First-principles data

Calculations on Hf4S6Se4V (P3m1) (with the lattice vectors of Hf4ZrS6Se4) with HSE06+D3(BJ) yield a magnetic moment per atom of 0.1 μB/atom.

Calculations on SnTe8V4 (F-43m) with PBEsol+SOC yield a magnetic moment per atom of 0.3 μB/atom.

With PBEsol, we obtain for CeClTe (P4/nmm) a magnetic moment per atom of 0.3 μB/atom.

With PBEsol, we obtain for NiPt5Fe2 (I4/mmm) a magnetic moment per atom of 1.1 μB/atom.

Calculations on AuCo2Hf (P4/mmm) with r2SCAN+SOC yield a magnetic moment per atom of 0.2 μB/atom.

With r²SCAN, we obtain for EuHO (R-3m) ((0001) biaxial strain, ε∥ = -4.5%, ε⊥ = 0) a magnetic moment per atom of 2.0 μB/atom.

Calculations on FePdNi (I4mm) with HSE06 yield a magnetic moment per atom of 1.5 μB/atom.

Calculations on FeNb5 (P4/mmm) ((001) biaxial strain, ε∥ = +1.6%, ε⊥ = 0) with r²SCAN yield a magnetic moment per atom of 0.1 μB/atom.

With PBEsol, we obtain for Co3IrPt8 (C2/m) a magnetic moment per atom of 0.7 μB/atom.

Calculations on Tl4IrO4 (C2/m) with PBEsol yield a magnetic moment per atom of 0.2 μB/atom.

Calculations on InMoO4 (Cmmm) with PBEsol+SOC yield a magnetic moment per atom of 0.2 μB/atom.

With r²SCAN, we obtain for CaMnO8S2 (C2/m) (with the lattice vectors of CaCoS2O8) a magnetic moment per atom of 0.4 μB/atom.